We ran PBEsol+U on Ti2SrBaO6 in P4/mmm, tetragonal (remark: doubtful) and found that its hole effective mass m_h* harmonically averaged over directions is 1.115 m_e.
When TiO2 in Pnma, orthorhombic (+3% biaxial strain in the (001) plane, other dimensions held) is calculated with DFT (PBE) (remark: doubtful), the hole effective mass m_h* harmonically averaged over directions is 2.444 m_e. When unstrained TiO2 (anatase, I41/amd) is measured, the hole mass is 0.8 m_e.
We ran DFT (PBE) on cubic perovskite ZrSrO3 (remark: doubtful) and found that its hole effective mass m_h* harmonically averaged over directions is 1.298 m_e.
When In4AlN5 in C2/m (-1% biaxial strain in the (001) plane) is calculated with PBE+D3, the hole effective mass m_h* harmonically averaged over directions is 0.500 m_e.
When ZnSiN2 in P3m1, trigonal is calculated with DFT (PBEsol), the hole effective mass m_h* harmonically averaged over directions is 0.581 m_e, the Voigt–Reuss–Hill shear modulus is 92.52 GPa, the VRH-averaged elastic modulus E is 237.3 GPa, the single-crystal elastic constant C11 is 313.9 GPa and the single-crystal elastic constant C12 is 123.7 GPa.
We ran r²SCAN+D4 on B1 CaO (at 0.5 GPa) and found that its hole effective mass m_h* harmonically averaged over directions is 0.879 m_e.
We ran DFT (LDA) on rock-salt ZnO in Fm-3m, cubic (remark: doubtful) and found that its hole effective mass m_h* harmonically averaged over directions is 0.732 m_e. In the lab, ZnO (wurtzite, P63mc) shows a hole mass of 0.59 m_e (single value).
We ran PW91 on NiMgO2 in R-3m, rhombohedral (+2.4% biaxial strain in the (0001) plane) (remark: doubtful) and found that its hole effective mass m_h* harmonically averaged over directions is 4.051 m_e.
We ran DFT (PBEsol) on HfTiGe2O8 in I-4 (remark: doubtful) and found that its hole effective mass m_h* harmonically averaged over directions is 3.567 m_e.
We ran DFT (LDA) on WTiO5 in I4mm, tetragonal (remark: doubtful) and found that its hole effective mass m_h* harmonically averaged over directions is 1.444 m_e.
We ran rSCAN on Ti2HfBa3O9 in Amm2, orthorhombic (+2% uniaxial strain along [001]) (remark: doubtful) and found that its hole effective mass m_h* harmonically averaged over directions is 1.715 m_e.
We ran DFT (PBEsol) on Ti2N2O in Cmc2_1, orthorhombic (remark: doubtful) and found that its hole effective mass m_h* harmonically averaged over directions is 2.021 m_e.
When Rb4Pd3Ni3S8 in C2 (-1% biaxial strain in the (001) plane) is calculated with DFT (r2SCAN) (remark: doubtful), the hole effective mass m_h* harmonically averaged over directions is 2.571 m_e.
We ran DFT (r2SCAN) on B-Ta2O5 (+4.5% shear strain between [001] and [010]) and found that its hole effective mass m_h* harmonically averaged over directions is 4.125 m_e, its elastic strain energy is 10.67 meV atom⁻¹ and its shearing stress is 6.249 GPa.
We ran DFT (r2SCAN) on ZrTiO4 in P2/c (+1% biaxial strain in the (010) plane) (remark: doubtful) and found that its hole effective mass m_h* harmonically averaged over directions is 1.791 m_e.
When TlAgTeO3 in Iba2, orthorhombic (+2.25% shear strain between [100] and [010]) is calculated with DFT (PBE), the hole effective mass m_h* harmonically averaged over directions is 4.272 m_e.